DFT results

With HLE17, we obtain for a magnesium-on-zinc substitution in ZnNi4U (No. 216) (1 in 4) a near-Fermi-level density of states (DOS, window half-width ≈ 0.4 eV) of 1.874 states/eV per atom. With optB86b-vdW, we obtain for a tin-on-silicon substitution (9-fold site) in Pd6LaSi4 (No. 187) (1 in 12) a near-Fermi-level density of states (DOS, window half-width ≈ 0.4 eV) of 0.455 states/eV per atom. Calculations on Au substituting for Cu in SrNiCuSi (P-6m2) (1 in 8) with r²SCAN yield a near-Fermi-level density of states (DOS, window half-width ≈ 0.4 eV) of 0.461 states/eV per atom. With PBEsol, we obtain for a neutral native yttrium interstitial in Y8As3Te4Se (No. 166) (32-atom cell) a near-Fermi-level density of states (DOS, window half-width ≈ 0.4 eV) of 0.468 states/eV per atom.